First-principles data

| Crystal | Symmetry | System | Theory | Remark | Result |
|---|---|---|---|---|---|
| B2CNi2Y | I4/mmm | uniaxial strain ∥ [001]: -1% | PBE | - | average transverse strain 0.334 % |
| TiGeO4 | P-4m2 | - | PBE | - | a 3.318 angstrom; c-axis lattice parameter 5.594 angstrom; crystal density 4.973 g cm⁻³; average nearest-neighbor distance 1.860 angstrom; minimum distance from Ge to its nearest neighbors 1.859 angstrom; longest Ge bond length in the first coordination shell 1.859 angstrom |
| R8 Si | R-3 | - | PBEsol | doubtful: it includes the strain energy of another functional's geometry | relative energy E_rel (reference: Cmcm structure) 23.67 meV/atom |
| HfPtSe4 | P2/m | - | PBE+D3(BJ) | doubtful: the gap is so narrow that the bands may be crossed or inverted | calculated band gap 0.05 eV |
| Al5V | R-3c | - | LDA | - | density of states within about 0.4 eV of the Fermi energy 0.389 states/eV per atom |
| CuO2Sn | P4mm | - | PBE+D3(BJ) | doubtful: it relaxed to a cell whose proportions differ from the given one's by over 8% | heat of formation -0.82 eV/atom |
| PPtSiTi | P4/nmm | fixed ZrPtSiP cell | PBEsol | - | density of states within about 0.2 eV of the Fermi energy 0.516 states/eV per atom |
| GeN4Sn2 | I-42d | external pressure of 16 GPa | PBE | - | V/N 11.9 Å3/atom |